formula & space group & system & method & remark & work function φ [eV] \\
\hline
Mg3Pt7 & - & (100) film, about 14 Å thick ({110} on the underlying cubic axes), with In for the outermost Mg & r²SCAN & - & 4.51 \\
CmAs & Fm-3m, #225 & (001) face, 11.6 Å thick film & r²SCAN & - & 3.82 \\
MoNb2TaW2 & Amm2, #38 & (010) face, 4.5 Å thick film & HSE & - & 4.58 \\
C3Sc2W2 & C2/m, #12 & (001) face, 15.5 Å thick film & HSE & - & 4.42 \\
Co6TaTi5 & - & (010)-cut slab, approx. thickness: 12 Å, orientation: {110} (parent cubic basis), substitution: Pt for outermost Co & MS-B86bl & doubtful & 4.22 \\
Pt6Ni5P & Immm & (010) surface, 10.4 Å film & BEEF-vdW & - & 5.51 \\
In2OSc6 & Fm-3m, #225 & (111) face, 20.5 Å thick film & SG4 & - & 3.79 \\
BaIrAs2 & Cmcm & (001) surface, 9.0 Å film & GGA-PBEsol & - & 3.44 \\
Au5Sn4 & I4/m & (001) surface, 8.1 Å film & OFR2 & - & 4.41 \\
IrPt & P4/nmm & (100) surface, 8.2 Å film & GGA-PBEsol & - & 5.29 \\
VW & Imma, #74 & (001) face, 17.4 Å thick film & mBEEF & - & 4.89 \\
Hf2TlC & P63/mmc & (10-10) surface, 11.5 Å film & GGA-PBEsol & - & 3.59 \\
BaLaTe2 & R-3m, #166 & (11-20) face, 7.0 Å thick film & r²SCAN & - & 2.54 \\
AgGa5Mg4 & P4/mmm, #123 & (101) face, 8.9 Å thick film & HSE & doubtful: the cells may differ in a second way, such as a distortion that only some of them made, so their differences needn't come from the stated change & 3.87 \\
CaGeSr & P4/nmm, #129 & (100) face, 7.3 Å thick film & LAK & doubtful & 2.96 \\
Ge2La3Ni2 & Immm, #71 & (100) face, 8.5 Å thick film & r2SCAN+rVV10 & - & 3.21 \\
CrMo2W & P4/mmm, #123 & (110) face, 8.7 Å thick film & r2SCAN+rVV10 & - & 4.79 \\
HfNbZr3 & - & (010)-cut slab, ~14 Å thick, indexed on the ordered crystal's axes, outermost Zr replaced by Ta & HSE & - & 4.08 \\
SrLa4Se5 & I4/mmm & (110) surface, 9.1 Å film & HSE & - & 2.16 \\
Ga3Ir2Pd & P4/mmm, #123 & (110) face, 4.1 Å thick film & GGA-PBEsol & - & 5.02 \\
AuPt2Sr6 & P-31m, #162 & (11-20) face, 11.1 Å thick film & r2SCAN+rVV10 & - & 2.68 \\
Au2BaGaMg & I-4m2, #119 & (100) face, 4.4 Å thick film & HSE & - & 2.62 \\
AgAu3 & P-6m2, #187 & (11-20) face, 4.3 Å thick film & DFT-LDA & doubtful & 5.39 \\
AuCa4Pt & P4/mmm, #123 & (101) face, 8.1 Å thick film & r2SCAN+D3(BJ) & - & 2.75 \\
AlC4Nb2Ti & C2/m, #12 & (010) face, 7.7 Å thick film & HSE12s & - & 4.29 \\
Cr5Mo4 & I4/mmm, #139 & (110) face, 6.3 Å thick film & MS1 & - & 4.74 \\
Pt3Pd7 & C2/m & (100) surface, 13.7 Å film & HSEsol & - & 5.14 \\
In7GaSe5S3 & - & Ge substituting for In (site 1 of 7) in a sheet, 1 in 14 & HSE & doubtful & 4.45 \\
Au4NiZn3 & P4/mmm, #123 & (110) face, 4.4 Å thick film & GGA-PBEsol & - & 4.80 \\
AuBaMg2Si & I4mm, #107 & (100) face, 4.5 Å thick film & r²SCAN & - & 2.53 \\
C2La2O & - & (010)-cut slab, ~9 Å thick, indexed on the ordered crystal's axes, outermost C replaced by N & GGA-PBEsol & - & 1.79 \\
ScTe3 & Cmcm & sheet, 2 layers & r2SCAN+D3(BJ) & - & 4.71 \\